DFT results

* CuZnRh₂Ti₂ (C2/m): GGA-PBEsol (remark: doubtful: the cell and its end members may not have kept one structure) energy of mixing from TiRhZn and TiRhCu in the Cmcm structure -6.262 meV/atom